Simulation summary

Calculations on the nitrogen interstitial in zinc blende indium monoarsenide (F-43m, #216) with HSE06 yield a distance between N and its nearest neighbor As in the +1 charge state of 1.77 Å and a distance between N and its nearest neighbor As in the 0 charge state of 1.78 Å. Calculations on interstitial N in α-As2Te3 (C2/m) with DD-RSH-CAM (remark: this charge state isn't settled) yield a distance between N and its nearest neighbor As in the -1 charge state of 1.74 Å. Calculations on the nitrogen interstitial in GeAsSe (Pnna, #52) with DD-RSH-CAM (remark: this charge state isn't settled) yield a distance between N and its nearest neighbor As in the +3 charge state of 1.78 Å and a distance between N and its nearest neighbor As in the +2 charge state of 1.83 Å.